With r2SCAN meta-GGA, we obtain for the (010) GaBeCuSe3 surface (Cm, No. 8) a r²SCAN adsorption energy of H2O of -1.19 eV. Calculations on the (310) surface of FeCo4 (I4/m) with r2SCAN meta-GGA yield a r²SCAN adsorption energy of H2O of -0.55 eV, a r²SCAN adsorption energy of NH3 of -0.91 eV and an adsorption energy of H2O relative to that of NH3 at the r²SCAN level of 0.367 eV. Calculations on the (11-22) RuTiBiO6 surface (P312, No. 149) with r2SCAN meta-GGA yield a r²SCAN adsorption energy of H2O of -0.96 eV, a r²SCAN adsorption energy of NH3 of -1.03 eV and an adsorption energy of H2O relative to that of NH3 at the r²SCAN level of 0.066 eV. With r2SCAN meta-GGA, we obtain for the (110) RhRu4FeTi2B2 surface (P4/mbm, No. 127) (slab: large) a r²SCAN adsorption energy of H2O of -1.23 eV, a r²SCAN adsorption energy of NH3 of -1.33 eV and an adsorption energy of H2O relative to that of NH3 at the r²SCAN level of 0.101 eV. With r2SCAN meta-GGA, we obtain for the (010) RhNi3Ge4 surface (Pm, No. 6) (slab: large) a r²SCAN adsorption energy of H2O of -0.44 eV, a r²SCAN adsorption energy of NH3 of -0.79 eV and an adsorption energy of H2O relative to that of NH3 at the r²SCAN level of 0.35 eV. Calculations on the (10-10) ZnO surface with r2SCAN meta-GGA yield a r²SCAN adsorption energy of H2O of -1.12 eV. Calculations on the (110) surface of Y4ZrRh5 (P4/mmm) with r2SCAN meta-GGA yield a r²SCAN adsorption energy of H2O of -0.96 eV, a r²SCAN adsorption energy of NH3 of -1.04 eV and an adsorption energy of H2O relative to that of NH3 at the r²SCAN level of 0.081 eV. Calculations on the (001) surface of ZrMnIr (Imma) with r2SCAN meta-GGA yield a r²SCAN adsorption energy of H2O of -1.17 eV, a r²SCAN adsorption energy of NH3 of -1.24 eV and an adsorption energy of H2O relative to that of NH3 at the r²SCAN level of 0.066 eV.